DFT results

HSE06-D3(BJ)//r2SCAN+rVV10 predicts that the reaction O-SiH2(NHtBu)* + NH3 → O-SiH2(NH2)* + tBuNH2 (co-reactant's ligand exchange; following O-H* + SiH2(NHtBu)2 → O-SiH2(NHtBu)* + tBuNH2; the grafted Si is bonded to one O of the surface) on α-cristobalite SiO2(101) surface with a single-silanol density of 4.9 nm⁻² (cell cross-section 1.63 nm² parallel to the surface) (remark: r2SCAN+rVV10 missed its lab check on barriers; a higher saddle may lie on the way; a lower path may exist) has an activation barrier (from the adsorbed state) of 0.95 eV, a transition-state energy (relative to the separated reactants) of 0.27 eV and an overall barrier (largest rise from any state to a later one, desorption included) of 1.13 eV.